First-principles data

Formula  Case  Method  Remark  Dopant segregation energy from the center of the film (negative when segregation is favored) [eV per Ti]
unsupported (101) nanosheet comprising 6 cationic layers of t-ZrO₂ (P42/nmc)  indexed on a 3.6 × 3.6 × 5.2 Å cell, bare, doped with 1 Ti for Zr per 45 Å² cell, dopants in the second cation layer  one-shot HSE06 on r2SCAN+rVV10 orbitals and geometries  the same calculation in r2SCAN+rVV10 missed its lab check  -0.154